[PBE0-D3(BJ)/SMD//B3LYP-D4] aqueous-phase Si–O bond scission in the SiO2 model cluster Si(OSiH3)(OH)2-OSiH3 by H2O with the assistance of H2PO4⁻, explicit solvation by 3 further H2O, 1 mol dm⁻³ etchant, associative mechanism as an alternative to the lowest route found (remark: this method missed its lab check): largest free energy barrier at 25 °C measured from the reactants or any preceding minimum = 63.5 kJ/mol
[HISS] V_O defect in amorphous InGaZnO4 with a low density of 5.24 g/cm³, mean value over samples (remark: a learned potential made the glass; not checked against measurements): EC − ε(+2/0) with each charge state at its lowest-energy site = 0.27 eV
[r²SCAN ΔSCF on r²SCAN+rVV10 geometries] pristine Ru(0001), C atom (in C11H13Hf; bonded to H, 2 C and Hf; one of 8 alike) of reacted HfCp2Me2 (split into C11H13Hf (on Ru) and CH3 (on Ru)), adsorbate coverage of 0.99 per nm² (remark: its lab check passed, but had no case like this; other products may be lower; a charge-transfer final state, so the main line may lie higher): C 1s XPS peak position on a Fermi-referenced binding-energy scale calibrated with one measured line = 284.92 eV
[PBE0-D3(BJ)//ωB97X-D3(BJ)] gas-phase ion-pair formation e⁻ + AlH(OtBu) → AlH⁻ + OtBu⁺ (rearranged) + e⁻ (remark: not checked against measurements): thermochemical onset at 0 K = 9.07 eV